Simulation summary

Compound  Symmetry  System  Method  Result  expt.
MgLuPt2Al2  P-3m1  on the lattice of MgLaPt2Al2  HSE06  electronic DOS in a window of about ±0.2 eV centered on the Fermi energy 0.403 states/eV per atom  -
Ge2MoSi2Ta  No. 38  -  HSE03  electronic DOS in a window of about ±0.2 eV centered on the Fermi energy 0.239 states/eV per atom  -
InS2Ta  No. 187  uniaxial ε_[0001] = +2.4%, ε⊥ = 0  LDA (VWN)  electronic DOS in a window of about ±0.2 eV centered on the Fermi energy 0.387 states/eV per atom; average Fermi velocity 4.977 10⁵ m/s  -
CuGa3Sr2  No. 187  -  PBEsol  electronic DOS in a window of about ±0.2 eV centered on the Fermi energy 0.723 states/eV per atom; Hill-averaged shear modulus GH 24.30 GPa; Hill Young's modulus EH 61.94 GPa; elastic modulus C11 97.75 GPa; elastic modulus C12 34.32 GPa; elastic modulus C13 34.90 GPa  -
S4Te2Zr3  No. 156  -  HSE06+D3(BJ)  electronic DOS in a window of about ±0.2 eV centered on the Fermi energy 0.159 states/eV per atom; Hill-averaged shear modulus GH 28.71 GPa; Hill Young's modulus EH 69.87 GPa; elastic modulus C11 116.2 GPa; elastic modulus C12 22.87 GPa; elastic modulus C13 13.83 GPa  -
AuCu2Zn5  No. 139  keeping the Pd5AuCu2 lattice  PBEsol  electronic DOS in a window of about ±0.2 eV centered on the Fermi energy 0.248 states/eV per atom  -
Al2Mo2Ti  No. 127  -  AM05  electronic DOS in a window of about ±0.2 eV centered on the Fermi energy 0.387 states/eV per atom  -
VIr2Rh  P4/mmm  -2% biaxial strain in the (110) plane  r²SCAN  electronic DOS in a window of about ±0.2 eV centered on the Fermi energy 0.466 states/eV per atom; average Fermi velocity 5.442 10⁵ m/s; elastic strain energy 25.52 meV per atom; half-trace of the in-plane stress tensor (compression negative) -15.46 GPa  -
Al3Cu2Y  No. 191  sheared by +1.5% between the [0001] and [11-20] axes  WC  electronic DOS in a window of about ±0.2 eV centered on the Fermi energy 0.267 states/eV per atom  -
RuNiGaMg  Pmmm  -  BEEF-vdW  electronic DOS in a window of about ±0.2 eV centered on the Fermi energy 0.455 states/eV per atom; average Fermi velocity 4.421 10⁵ m/s; intraband plasma frequency ωp (isotropic average) 4.650 eV; (ρλ)_avg over directions 12.87 10⁻¹⁶ Ω m²  -
Au4HfMn  No. 12  sheared by +3% between the [010] and [100] axes  PBEsol  electronic DOS in a window of about ±0.2 eV centered on the Fermi energy 0.382 states/eV per atom; spin polarisation in the vicinity of the Fermi level 31.81 %; maximum local spin moment 4.005 μB; elastic strain energy 3.863 meV per atom; shear stress 2.408 GPa  -
C38-type AlGeMn  -  -  vdW-DF-cx  electronic DOS in a window of about ±0.2 eV centered on the Fermi energy 0.476 states/eV per atom; spin polarisation in the vicinity of the Fermi level -4.23 %; maximum local spin moment 2.151 μB  ordered moment 1.7 μB (Cu2Sb type, for Mn, M(I) site)